Relaxed structures from a DFT study of interstitial In near the interface of amorphous HfO2 on amorphous InGaZn4O7

They can include metastable forms and reference structures, such as a clean host or a free molecule. Learned potentials proposed many of the starting structures, and made any amorphous part.

A periodic cell (Ga22Hf80In23O314Zn88, charge +2, net moment 1 μB), relaxed in HSE06:
527
Lattice="11 11 0 -11 11 0 0 0 26.5684" pbc="T T T"
O -6.644 8.592 0
O 4.406 8.522 0.105
O 2.949 6.377 0.593
O -0.065 7.115 0.555
O 2.916 17.401 0.602
O -0.05 18.097 0.602
In 1.501 2.552 0.841
O -4.289 8.966 0.92
O -1.322 9.49 0.893
In 1.466 13.504 0.86
O 6.697 9.002 1.034
O -1.301 20.51 0.971
Zn -3.681 7.116 1.136
Zn 0.127 10.769 1.106
Zn 0.105 21.835 1.126
O -9.118 9.987 1.167
Zn -3.696 18.165 1.244
O -4.848 5.559 1.338
O -4.859 16.593 1.276
O 1.192 4.484 1.42
Zn -8.146 8.348 1.366
Zn 2.872 8.328 1.419
O 1.868 9.934 1.366
Zn -5.124 12.792 1.421
O 1.188 15.458 1.417
O -5.847 10.974 1.493
Zn 5.881 12.788 1.453
In -3.061 10.495 1.594
O 5.101 10.989 1.579
In 7.952 10.507 1.667
O -0.145 1.606 2.038
Zn 4.394 6.006 1.993
O -0.158 12.573 2.015
Zn 4.394 17.02 1.969
Zn -7.701 11.06 2.084
Zn -0.847 7.897 2.21
Zn 3.255 11.044 2.2
O -3.213 12.43 2.289
Zn -0.845 18.898 2.254
O 7.794 12.437 2.35
O -8.375 12.862 2.438
Zn -5.509 9.151 2.537
O 2.601 12.861 2.477
O -5.635 14.273 2.531
O 5.368 14.248 2.576
O -2.123 4.124 2.696
Zn -4.102 4.369 2.726
Zn 5.474 9.165 2.665
O -2.13 15.121 2.684
Zn -4.101 15.379 2.691
Ga -1.714 2.368 2.806
O -2.593 7.243 2.793
O -6.845 7.817 2.811
Ga -1.726 13.357 2.769
O -2.587 18.253 2.844
O 4.171 7.787 2.868
Zn 1.435 5.165 3.174
Zn 1.432 16.169 3.163
O 3.418 5.406 3.597
O -3.983 9.946 3.574
O 7.025 9.966 3.646
O 3.415 16.425 3.584
Zn 0.976 1.853 3.72
O 0.097 6.51 3.651
Zn 0.952 12.861 3.734
In -7.271 14.215 3.728
In 3.717 14.225 3.743
O 0.097 17.509 3.664
O -0.747 9.172 3.912
O -7.045 10.576 3.949
O -0.731 20.18 3.947
O 3.98 10.544 4.024
In -1.976 5.703 4.139
In -1.982 16.696 4.152
O 1.712 3.534 4.4
Zn -5.248 11.24 4.379
Zn 5.761 11.28 4.42
O 1.701 14.55 4.402
O -1.043 1.881 4.528
Zn -2.799 8.685 4.453
O -1.052 12.877 4.497
O -3.923 4.878 4.634
Ga 3.563 7.013 4.64
O 2.165 8.355 4.587
Zn 8.223 8.732 4.553
O -3.943 15.891 4.605
Ga 3.572 18.032 4.608
O 2.172 19.363 4.567
Zn -0.86 10.941 4.731
Ga 0.384 7.95 4.779
Zn 10.153 10.95 4.767
Ga 0.398 18.943 4.794
O -5.988 13.088 5.015
O 4.994 13.095 5.046
O -9.718 11.317 5.085
O 1.275 11.306 5.095
Ga -8.262 10.036 5.157
Ga 2.724 10.018 5.196
Zn -4.63 14.374 5.505
Zn 6.364 14.37 5.523
O -5.948 7.41 5.63
O -2.727 7.19 5.677
O 5.044 7.405 5.659
O -2.731 18.182 5.703
Zn 1.052 4.69 5.893
O -0.95 4.966 5.86
Zn 1.045 15.691 5.899
O -0.957 15.955 5.863
Zn -1.429 3.071 6.124
Zn -4.493 6.158 6.081
O -2.114 10.399 6.1
O 8.882 10.375 6.117
Zn -1.427 14.056 6.11
Zn -4.496 17.157 6.08
O 2.407 6.094 6.234
O 2.398 17.095 6.238
O -5.002 10.863 6.363
O 5.998 10.864 6.398
Ga 1.194 1.36 6.645
O 0.085 7.929 6.583
O 0.09 18.918 6.592
Zn -5.643 8.983 6.727
Zn 5.359 8.984 6.737
Ga 1.193 12.339 6.659
O -3.233 13.418 6.728
O 7.771 13.415 6.742
Zn -6.325 12.331 6.763
Zn 4.671 12.327 6.792
O 0.488 3.011 6.92
O -7.696 9.51 6.865
O 3.285 9.482 6.902
Ga -3.322 11.506 6.925
Ga 7.684 11.503 6.945
O 0.478 13.99 6.915
O -5.632 15.526 6.899
O 5.365 15.532 6.907
In -1.535 6.561 7.327
In -1.534 17.557 7.338
Zn -0.824 9.564 7.36
O -8.142 12.131 7.394
O 2.855 12.112 7.412
Zn -0.792 20.561 7.383
Zn 3.707 5.3 7.499
Zn 3.697 16.292 7.494
Zn 1.996 7.673 7.553
Zn 1.981 18.653 7.564
O 0.097 0.316 7.694
O 0.116 11.284 7.715
O -3.345 5.513 8
O -3.341 16.501 8.005
O -4.662 8.334 8.331
O 6.355 8.333 8.331
In -4.406 14.657 8.426
In 6.593 14.661 8.436
Ga -8.323 10.467 8.457
Ga 2.671 10.456 8.494
O -5.764 13.034 8.506
O 5.242 13.035 8.524
Zn 0.658 3.903 8.719
O -0.292 5.597 8.738
O -1.614 8.388 8.744
O -3.303 11.254 8.734
Zn 0.648 14.88 8.717
O -0.285 16.582 8.728
O 3.496 6.895 8.838
O 7.705 11.261 8.753
O 3.476 17.896 8.846
O -1.593 19.389 8.76
O 1.457 20.113 8.825
O 2.626 4.159 8.913
O 1.472 9.084 8.87
O 2.617 15.146 8.906
Zn -7.672 13.362 9.217
Zn 3.329 13.355 9.232
Ga 0.259 0.933 9.431
Zn -6.363 8.352 9.43
Zn 4.648 8.356 9.426
Ga 0.264 11.912 9.448
In -4.244 6.453 9.605
O -6.802 10.25 9.591
O 4.207 10.249 9.614
Zn -5.244 11.524 9.581
Zn 5.758 11.533 9.616
In -4.24 17.459 9.597
O -0.299 2.603 9.804
In -3.303 9.338 9.788
In 7.719 9.347 9.787
O -8.94 11.784 9.822
O 2.062 11.78 9.845
O -0.309 13.581 9.806
O -5.631 15.913 10.067
O 5.361 15.906 10.052
In -0.086 8.921 10.27
In -0.049 19.957 10.295
O -0.867 10.864 10.386
O 10.137 10.895 10.392
Zn -2.731 12.343 10.417
Zn 8.269 12.357 10.435
O -3.633 14.11 10.403
O 7.376 14.124 10.419
In 3.316 16.514 10.449
In 3.324 5.53 10.456
Ga -0.716 5.922 10.466
Ga -0.696 16.94 10.453
O -4.932 7.993 10.829
O 6.095 8.011 10.823
O -2.561 6.122 10.889
O -2.546 17.128 10.875
O 0.498 7.14 11.117
O -4.094 10.983 11.075
O 6.924 10.986 11.099
O -6.934 13.098 11.07
O 4.089 13.087 11.069
O 0.537 18.143 11.077
Zn -5.428 14.35 11.371
Zn 5.582 14.357 11.376
O -2.076 8.871 11.484
In -7.657 10.985 11.521
O -2.044 19.888 11.48
Zn -2.564 4.269 11.636
In 3.362 10.99 11.551
Zn -2.533 15.254 11.571
O -0.567 4.559 11.714
O -0.544 15.562 11.692
Zn -0.242 2.627 11.757
Zn -0.22 13.623 11.76
O -9.387 9.821 11.94
O 3.721 6.964 12.031
O 1.636 9.838 11.978
O 2.319 4.651 12.101
O 2.328 15.612 12.09
O 3.72 17.912 12.068
Zn 2.058 7.978 12.168
Zn -1.555 10.615 12.232
Zn 9.432 10.633 12.243
Zn 2.074 18.97 12.166
O -1.908 12.594 12.28
O 9.086 12.608 12.31
Zn -8.284 13.71 12.358
Zn 2.765 13.68 12.403
Zn -2.673 7.383 12.545
Ga -5.814 7.943 12.522
Ga 5.191 7.974 12.496
Zn -2.665 18.405 12.513
O -6.283 9.723 12.58
O 4.745 9.748 12.617
Zn -4.62 10.771 12.915
Zn 6.402 10.799 12.949
O 1.029 1.842 12.95
O 1.04 12.844 12.967
Zn 0.625 16.443 13.029
Zn 0.564 5.472 13.061
O -5.839 15.012 13.212
O 5.171 15.01 13.2
O -4.452 7.043 13.411
O 6.556 7.085 13.389
O -7.274 11.897 13.481
O 3.75 11.934 13.501
O -2.783 15.108 13.507
O -2.799 4.114 13.57
Zn 3.514 16.112 13.638
Zn 3.479 5.084 13.677
Zn -9.94 10.865 13.686
Zn 1.07 10.861 13.693
O 1.424 7.131 13.798
O -4.464 12.611 13.771
O 6.557 12.616 13.816
Ga -2.738 13.275 13.827
Zn -4.453 16.147 13.808
O 1.397 18.128 13.773
O -1.441 6.667 13.911
O -0.779 9.961 13.874
Ga 8.278 13.284 13.874
O -1.469 17.693 13.899
O -0.793 20.981 13.888
Zn -4.485 5.103 13.973
Zn -0.23 8.119 14.34
O -3.839 9.597 14.284
O 7.195 9.61 14.314
Zn -0.238 19.134 14.332
O 2.961 3.186 14.369
O 2.978 14.204 14.402
O -0.076 4.275 14.617
Zn -6.92 10.215 14.6
Zn 4.101 10.261 14.628
Hf -6.217 13.177 14.646
O -0.049 15.28 14.608
Hf 4.824 13.237 14.699
O -6.491 8.198 14.757
O 4.524 8.207 14.786
O -8.827 9.717 14.907
O 2.207 9.741 14.943
Hf 1.128 2.699 14.952
Hf 1.151 13.697 14.96
O -1.73 12.494 15.153
O 9.287 12.534 15.213
Hf -1.718 5.246 15.35
Hf -2.253 10.333 15.347
Hf -1.699 16.254 15.287
Hf 2.593 7.719 15.436
Hf 8.769 10.357 15.398
Hf 2.564 18.701 15.428
O 3.109 5.752 15.506
Hf -4.492 7.858 15.503
Hf 6.538 7.872 15.495
O 3.105 16.752 15.458
O -3.73 16.877 15.525
O -3.717 5.922 15.614
O -10.015 11.871 15.578
O 0.956 11.871 15.595
O -6.209 11.67 16.028
O -2.528 8.366 16.114
O 4.8 11.701 16.065
O -5.972 14.681 16.148
O -2.822 14.71 16.126
O 5.105 14.764 16.094
O -2.867 3.766 16.226
O 0.664 7.981 16.191
O 0.633 18.9 16.172
O -2.537 19.379 16.175
O -0.754 10.024 16.614
O -3.444 11.418 16.59
O 7.552 11.455 16.611
O -0.708 21 16.619
O 1.802 3.371 16.753
O 1.824 14.322 16.779
Hf -9.655 10.302 16.861
Hf 1.3 10.284 16.851
O -5.6 6.564 17.011
O 5.463 6.554 17.024
O -5.114 9.094 17.012
O 5.88 9.126 16.992
O -1.168 6.05 17.137
Hf -4.401 15.614 17.129
Hf 3.397 15.613 17.134
O -1.242 17.05 17.108
Hf 3.4 4.616 17.172
O 2.94 8.749 17.241
O -8.094 8.77 17.193
Hf -2.26 13.043 17.194
Hf 8.702 13.113 17.261
Hf -4.402 4.751 17.39
Hf -0.933 8.08 17.444
Hf -0.89 19.074 17.477
Hf -5.141 11.048 17.666
Hf 5.875 11.095 17.69
O -0.79 3.505 17.925
O -0.777 14.502 17.925
O -9.03 11.755 18.041
Hf 4.554 7.966 18.141
O 1.946 11.707 18.058
Hf -6.517 7.917 18.16
O -0.812 1.059 18.267
O -0.854 12.046 18.31
O -3.756 13.809 18.3
O 2.957 17.233 18.323
O 3.063 6.22 18.383
O 7.285 13.969 18.428
Hf 0.912 2.348 18.463
Hf 0.923 13.31 18.479
O 4.914 15.333 18.533
O -5.979 15.363 18.649
O -3.33 16.596 18.645
O 0.398 20.402 18.638
O 0.299 9.416 18.657
O -3.281 5.891 18.794
O -2.25 8.673 18.947
O 2.493 3.729 19.035
O -6.249 9.835 18.978
O -2.183 19.795 19.002
Hf -1.347 5.099 19.147
O 4.872 9.826 19.059
O -3.489 11.279 19.075
O 7.566 11.435 19.084
O 2.412 14.77 19.114
Hf -1.328 16.098 19.064
O -5.98 12.421 19.192
O 5.012 12.49 19.151
O 0.207 17.825 19.3
O 0.375 6.882 19.386
Hf -1.612 10.62 19.601
Hf 9.44 10.76 19.607
O -5.409 7.374 19.83
O 5.801 7.417 19.866
Hf 1.835 16.636 20.029
Hf 1.9 5.634 20.055
Hf -6.918 14.022 20.096
Hf 4.212 14.223 20.065
In -4.668 16.236 20.127
Hf -3.339 7.556 20.207
O 0.245 4.395 20.273
O -2.203 3.704 20.432
Hf 1.08 8.743 20.355
Hf -3.741 12.941 20.357
Hf 7.321 13.094 20.448
O -2.356 14.719 20.402
O 0.113 15.448 20.358
Hf 1.049 19.75 20.374
O 0.789 1.849 20.45
Hf 7.764 8.024 20.501
Hf 4.357 11.036 20.542
O 0.706 12.897 20.465
O 2.426 10.293 20.574
Hf -6.631 10.881 20.581
O 2.813 7.55 20.705
O -8.584 10.241 20.654
O 2.684 18.513 20.7
O -1.899 6.398 20.921
O -1.941 12.224 20.875
O 9.127 12.271 20.91
O -2.13 17.486 20.949
O -5.13 14.401 21.044
O -0.087 10.32 21.055
O 5.903 14.499 21.099
O -0.098 21.334 21.083
O 3.372 4.678 21.239
O 3.348 12.687 21.24
O 3.42 15.885 21.239
O -2.601 9.544 21.333
O -7.6 12.568 21.329
O 8.378 9.69 21.42
O -4.818 11.478 21.409
O 6.167 11.566 21.403
Hf -0.681 2.879 21.489
Hf -0.807 13.872 21.473
Hf -6.328 7.354 21.674
Hf 4.662 7.6 21.706
O -6.233 9.396 21.901
Hf -9.404 11.647 21.931
Hf 1.592 11.686 21.866
O 5.736 5.786 22.046
O 4.678 9.583 21.983
O -4.243 7.904 22.103
O 0.016 8.029 22.099
O -0.06 19.026 22.078
O 1.313 5.881 22.277
O 6.675 8.109 22.326
O 1.226 16.877 22.307
Hf -4.308 9.956 22.62
O -5.366 5.893 22.675
Hf -1.047 6.196 22.73
O -3.483 13.527 22.74
O 7.592 13.47 22.743
Hf -1.063 17.184 22.718
O 1.409 3.039 22.8
Hf -1.06 9.885 22.846
Hf 6.534 10.207 22.829
O 1.371 14.1 22.834
Hf 9.959 9.971 22.936
O -0.196 12.041 22.943
O -0.202 1.06 22.978
O -0.837 4.178 23.025
Hf 6.375 15.056 23.044
O -0.964 15.181 23.007
Hf 2.655 4.476 23.117
O -9.468 9.719 23.135
O 1.687 9.687 23.067
Hf -4.584 15.13 23.139
Hf 2.652 15.508 23.089
O 3.669 7.291 23.371
Hf 1.603 7.638 23.438
O 3.561 18.407 23.389
Hf 1.548 18.664 23.438
O -2.895 5.479 23.495
O -2.965 16.597 23.511
O -2.72 10.809 23.616
O -6.513 14.524 23.623
O 4.439 14.457 23.611
O -2.042 8.033 23.681
O 8.274 10.847 23.711
O 2.306 11.977 23.848
O -2.004 19.126 23.757
O -8.696 11.95 23.899
Hf -3.974 7.088 24.137
O 5.7 11.631 24.243
Hf 7.158 7.271 24.3
O -5.319 11.643 24.265
O -4.83 8.95 24.452
Hf 0.469 13.282 24.549
Hf 0.469 2.332 24.561
O 0.01 6.758 24.557
O 6.089 8.994 24.607
Hf -3.342 12.462 24.62
O -0.049 17.732 24.56
O 2.401 5.701 24.745
Hf 7.673 12.529 24.711
Zn -1.902 4.107 24.804
O -0.239 9.667 24.771
Zn -1.88 15.053 24.842
O 2.387 16.654 24.751
Hf -6.96 12.861 24.86
Hf 4.007 12.876 24.893
O -0.285 20.782 24.889
O 5.621 6.026 25.009
O -1.509 13.061 25.024
O 7.124 14.573 25.029
O -1.503 2.111 25.085
Hf 1.845 10.353 25.054
O -3.822 14.582 25.051
Hf -9.16 10.369 25.183
O -5.428 6.096 25.269
O 2.188 8.34 25.274
O 2.024 19.316 25.318
Hf 3.85 18.081 25.444
O 2.337 2.993 25.485
Hf 3.909 7.072 25.464
O -0.046 4.121 25.608
O 2.329 13.926 25.551
O -0.043 15.081 25.604
Hf -1.156 8.116 25.699
O -7.329 11.046 25.806
O 3.651 11.006 25.786
Hf -1.073 19.161 25.762
O -2.853 7.083 25.915
O -2.822 18.22 26.037
O 0.805 0.932 26.115
Hf -5.443 10.172 26.055
O 0.802 11.849 26.081
Hf 5.515 10.186 26.199
Hf 1.05 5.641 26.337
O -3.739 11.383 26.318
Zn -5.101 15.388 26.321
Zn 5.888 15.39 26.341
Hf 1.041 16.619 26.345
O 7.218 11.424 26.395
O -5.964 13.629 26.38
O 5.045 13.602 26.398
